First-principles data

Crystal & Space group & System & Theory & Remark & Result \\
\hline
beryllium-doped cubic BN (space group F-43m), 6.25% B-site substitution, 5.3×10²¹ cm⁻³ & - & periodic array of neutral dopants, at the undoped r2SCAN lattice, no spin-orbit coupling & TASK on r2SCAN geometries & not checked against measurements & impurity scattering potential for holes (rms matrix element times cell volume) at q = 1.23 Å⁻¹ and 0.47 eV from the valence band edge 33 eV Å³ \\
Hf$_{0.5}$Zr$_{0.5}$O$_{2}$/SiO$_{2}$ on a (001)-oriented silicon substrate & - & Hf atom (bonded to 1 H at 1.82 Å and 5 O at 1.95 to 2.69 Å; bonded to the added H; 2.6 Å into the amorphous Hf0.5Zr0.5O2 from the SiO2/Hf0.5Zr0.5O2 interface nearest the channel's lower face) at interstitial H (charge -1; 1.6 Å into the amorphous Hf0.5Zr0.5O2 from the SiO2/Hf0.5Zr0.5O2 interface nearest the channel's lower face) in a stack & PBEsol ΔSCF on HSE06 geometries & atoms' shifts narrowly missed their lab check; one small model of the interface; includes a wider rearrangement of the stack; a final state kept from drawing electrons into an empty level; the frozen core made Hf's shifts 21% too large in test molecules & hafnium 4f binding energy minus its average over the interior of the amorphous Hf$_{0.5}$Zr$_{0.5}$O$_{2}$ lacking the defect -0.55 eV; initial-state Hf 4f CLS vs. the mean line of the defect-free a-Hf$_{0.5}$Zr$_{0.5}$O$_{2}$ interior -0.61 eV; ΔBE(Hf 4f), final-state component, w.r.t. avg. BE inside defect-free a-Hf$_{0.5}$Zr$_{0.5}$O$_{2}$ 0.06 eV \\
monoclinic ZrO2 & P21/c & Ge on Zr's site next to Ti on Zr's site, in its lowest form at each charge & DD-r2SCAN & the pair may not be bound; the supercell may bias an open shell's anisotropy; not checked against measurements & formation energy shift per percent of tensile biaxial (001) strain, q = -3, at E$_{F}$ = E$_{V}$ -167 meV/%; first derivative of the defect formation energy with respect to tensile strain, [100] uniaxial stress, q = -3, Fermi level pinned at the top of the valence band -194 meV/% \\
H-terminated Si(110) (one H per surface Si) after addition of 0.8 HCl per nm² & - & recoil ejection of SiCl from the surface, kick along the outward normal to the group SiCl as a whole, which has 3 Si-Si bonds to the surface and whose Si lies 2.59 Å below the highest atom, 1.25 nm² cell at 0 K & HSE06 on r2SCAN geometries & the same calculation in r2SCAN missed its lab check on differences between elements' cohesive energies & unrelaxed binding energy of SiCl (cost of removal as a neutral unit, all atoms fixed) 6.65 eV \\
4H-SiC & - & B substituting for Si neighboring Be substituting for Si (B$_{\mathrm{Si}}$–Be$_{\mathrm{Si}}$), 4H polytype, charge -1, C1 symmetry, local vibrational mode: the 2nd highest of 3, mostly of atoms other than the defect's B and Be, in a phonon gap & RPBE at r2SCAN's lattice & its lab check passed, but had no case like this & harmonic vibrational wavenumber 709 cm^-1 \\
(11$\bar{2}$1) twin-boundary diffusion of the Ta vacancy in WC-type TaN & - & - & r²SCAN & not checked against measurements & migration barrier along [1$\bar{1}$00] 2.39 eV; migration barrier along [11$\bar{2}$$\bar{6}$] 2.39 eV; lowest-direction migration energy relative to bulk 0.34 eV; migration barrier in the easiest direction minus the bulk's, plus the segregation energy -0.71 eV \\
RhCl(CO)$_{2}$(ads) → Rh(CO)$_{2}$(ads) + Cl(ads) over Cl-precovered (5.9 per nm²) Al/Rh-terminated RhAl(110) & - & 1.01 nm² cell & RPBE//rev-vdW-DF2 & the saddle has no imaginary mode on a rigid slab & transition-state level on the energy profile, with the gas-phase reactant as zero -0.21 eV \\
non-crystalline SiO$_{2}$ carrying 4.1 OH per nm² of surface & - & C atom (in a molecule with no bond to the surface; bonded to 3 H and Si; one of 3 alike) of intact adsorbed SiMe3(NMe2), coverage 0.69 per nm² & PBEsol ΔSCF on r2SCAN+rVV10 geometries & not checked against measurements; one small patch, and a learned potential made the glass; the surface is metastable, as it has a lower form & C 1s core-level shift relative to C bonded to 3 H and one Si in gas-phase SiMe3(NMe2) -0.30 eV \\
anatase TiO2 & I41/amd & N on O's site, net spin 2 μB at charge +3 and 1 μB at charge +2, in a metastable form at charge +2 & HISS & one charge is never the lowest (negative U); the host also self-traps holes; such values missed their lab check & photon energy of vertical emission on hole capture at charge +2, if radiative 1.07 eV; vertical absorption energy for exciting a valence band electron to the defect at charge +3 4.21 eV \\
amorphous In-Ga-Zn oxide (In:Ga:Zn = 1:1:2) & - & O atom (bonded to 1 Ga and 3 Zn; 2.78 Å from the defect) at interstitial H (charge -1; as H on metal; nearest metals Zn at 1.8 Å, Zn at 1.8 Å, Zn at 2.5 Å, Zn at 2.7 Å and In at 3.0 Å) & r²SCAN & not checked against measurements; a learned potential made the glass; usually not the lowest form at this charge; without the cell's charged background, about 0.2 eV higher per unit of positive charge; with the core hole its sign may differ & O 1s BE shift (initial state only) vs. mean O BE of the defect-free film 0.27 eV; change in the atom's initial-state O 1s binding energy on introducing the defect -0.18 eV \\
gaseous La(OH)(OiPr)2⁺ & - & doublet, cation of: hydroxodiisopropoxolanthanum & ωB97X-D3(BJ) & - & lowest Hirshfeld spin population on one isopropoxo ligand 0.01; highest Hirshfeld spin population on one isopropoxo ligand 0.97 \\
sapphire (Al$_{2}$O$_{3}$) & - & Nb substituting for Al (Nb$_{\mathrm{Al}}$), charge 0, spin 1, about C3 symmetry, nucleus: Al with 6 O at 1.82 to 1.99 Å, 3.24 Å from the atom with the most spin, mean of 3 alike & PBEsol on HSE06 geometries & the isotropic part lacks core polarization & isotropic ²⁷Al HFCC 10.2 MHz; ²⁷Al dipolar hyperfine coupling b (A$_{∥}$ = a$_{iso}$ + 2b) 0.68 MHz \\
Cl diffusion along the Σ3(112)[1$\bar{1}$0] symmetric tilt GB in fcc Rh & - & - & GGA-PBEsol & the same calculation in r2SCAN missed its lab check & segregation energy, E$_{seg}$, with respect to the most stable bulk site in Rh (negative for attraction) -1.10 eV \\
Co solute atom at a CSL interface of Mo(110) and Ti(0001) & - & one solute atom per 1.05 nm², matched at 15:14 surface cells, rotated by 0.4°, Ti strained by 1.4% and -0.6% & GGA-PBEsol & the same calculation in r2SCAN missed its lab check; an idealized interface, with no sites tried inside the Ti; the partner has distorted & change in ideal work of separation per segregant atom, Rice-Wang thermodynamic model, segregant on the Ti fracture surface (negative if embrittling) 1.06 eV \\
amorphous HfO2 with 6.7 OH per nm² & - & etch step *Hf + *OH + HF(g) + NH3(g) → *Hf-F + H2O(g) + NH3(g) (HF turning OH into H2O, with NH3 as the proton's relay), 1.19 nm² cell & rev-vdW-DF2//r2SCAN+rVV10 & not checked against measurements; a higher saddle may lie on the way; one patch of a glass that a learned potential made; the product is barely a minimum; the saddle covers only a later part of the step; the saddle covers only part of the step & reverse activation energy from the adsorbed products 0.00 eV \\
ordered Hf$_{0.5}$Zr$_{0.5}$O$_{2}$ & #2 & Pb substituting for Zr (Pb$_{\mathrm{Zr}}$), an ordered alloy, with the pure elements as reservoirs & HSE06 & a hybrid suits this metal reservoir poorly; not checked against measurements & defect formation enthalpy with the Fermi energy at midgap 9.05 eV; thermodynamically stable charge state at E$_{F}$ = E$_{VBM}$ + E$_{g}$/2 0.00 e; E$_{form}$ at the VBM (q = 0) 9.05 eV; E$_{form}$ at the VBM (q = -2) 15.38 eV \\